Q: What does r²SCAN+rVV10 give for the reaction N-H* + SiMe2(nOct)(NMe2) → N-SiMe2(nOct)* + HNMe2 (SiMe2(nOct)(NMe2) = (dimethylamino)dimethyl(octyl)silane) on a-Si3N4 with 4.3 NH2/nm² and 4.3 NH/nm² (2.33 nm² of surface per supercell) (remark: one patch of a glass that a learned potential made; the slab has a lower form)?
A: The H–N separation at the saddle point for the bond that forms is 1.08 Å, the Si–N separation at the saddle point for the bond that forms is 2.41 Å, the dTS(N–H) of the bond cleaved in the reaction is 1.67 Å, the dTS(Si–N) of the bond cleaved in the reaction is 1.90 Å, the lower bound on the imaginary frequency along the reaction coordinate at the transition state is 156 cm⁻¹ and the ZPE correction to ETS (reference: separated reactants) is 0.07 eV.

Q: What does r²SCAN+rVV10 give for the reaction O-Mo(NtBu)2(NMe2)* + NH3 → O-Mo(NtBu)2(NH2)* + HNMe2 (co-reactant's ligand exchange; following O-H* + Mo(NtBu)2(NMe2)2 → O-Mo(NtBu)2(NMe2)* + HNMe2; the grafted Mo is bonded to one O of the surface) on α-cristobalite SiO2(101) with single silanols (one OH per surface Si) at 4.9 per nm² (slab model with a 1.63 nm² lateral cell)?
A: The TS distance between the H and N atoms that become bonded is 1.33 Å, the TS distance between the Mo and N atoms that become bonded is 2.22 Å, the TS bond length of the N–H bond that is cleaved is 1.24 Å, the TS bond length of the Mo–N bond that is cleaved is 2.19 Å and the νi(TS), lower bound is 1136 cm⁻¹.